DFT results

compound; space group; case; functional; result
Hg2Zn2(SO4)3; #9; -; the Bethe-Salpeter equation (on r2SCAN's bands); "binding energy of the lowest singlet exciton by the Bethe-Salpeter equation 1.017 eV; height of the first bright exciton above the lowest singlet 0.000 meV; separation of the lowest singlet from the first that isn't dark 0.000 meV; total oscillator strength of the first bright exciton 1.37 per nm³; best-polarised oscillator strength of the first bright exciton 4.1 per nm³; height of the lowest singlet exciton above the lowest triplet 910.1 meV"
Ag2ScInF12; P-1; -; the Bethe-Salpeter equation (on r2SCAN's bands); "binding energy of the lowest singlet exciton by the Bethe-Salpeter equation 1.629 eV; separation of the first bright exciton from the lowest singlet 606 meV; total oscillator strength of the first bright exciton 0.83 per nm³; best-polarised oscillator strength of the first bright exciton 2.5 per nm³; height of the lowest singlet exciton above the lowest triplet 522.5 meV"
RbNaF2; R-3m; -; the Bethe-Salpeter equation (on r2SCAN's bands); "binding energy of the lowest singlet exciton by the Bethe-Salpeter equation 1.471 eV; height of the first bright exciton above the lowest singlet 0.000 meV; separation of the lowest singlet from the first that isn't dark 0.000 meV; total oscillator strength of the first bright exciton 2.66 per nm³; best-polarised oscillator strength of the first bright exciton 8.0 per nm³; height of the lowest singlet exciton above the lowest triplet 175.5 meV"
K2HfSe3; #12; gap: G0W0; the Bethe-Salpeter equation (on r2SCAN's bands); "binding energy of the lowest singlet exciton by the Bethe-Salpeter equation 0.462 eV; separation of the first bright exciton from the lowest singlet 16 meV; separation of the lowest singlet from the first that isn't dark 16 meV; total oscillator strength of the first bright exciton 1.32 per nm³; best-polarised oscillator strength of the first bright exciton 4.0 per nm³"
LiNbCl6; R-3; -; the Bethe-Salpeter equation (on r2SCAN's bands); "binding energy of the lowest singlet exciton by the Bethe-Salpeter equation 1.435 eV; height of the first bright exciton above the lowest singlet 439 meV; total oscillator strength of the first bright exciton 0.29 per nm³; height of the lowest singlet exciton above the lowest triplet 268.2 meV"
LuAsO4; I41/a; -; the Bethe-Salpeter equation (on r2SCAN's bands); "binding energy of the lowest singlet exciton by the Bethe-Salpeter equation 0.473 eV; height of the first bright exciton above the lowest singlet 0.000 meV; total oscillator strength of the first bright exciton 1.80 per nm³; best-polarised oscillator strength of the first bright exciton 2.7 per nm³; height of the lowest singlet exciton above the lowest triplet 255.2 meV"
SiS2; #14; -; the Bethe-Salpeter equation (on r2SCAN's bands); "binding energy of the lowest singlet exciton by the Bethe-Salpeter equation 0.530 eV; height of the first bright exciton above the lowest singlet 191 meV; total oscillator strength of the first bright exciton 0.98 per nm³; best-polarised oscillator strength of the first bright exciton 2.9 per nm³; height of the lowest singlet exciton above the lowest triplet 262.3 meV"
CsPaF6; #148; gap: G0W0; the Bethe-Salpeter equation (on r2SCAN's bands); "binding energy of the lowest singlet exciton by the Bethe-Salpeter equation 3.704 eV; height of the first bright exciton above the lowest singlet 1394 meV; total oscillator strength of the first bright exciton 0.23 per nm³; best-polarised oscillator strength of the first bright exciton 0.7 per nm³; height of the lowest singlet exciton above the lowest triplet 324.8 meV"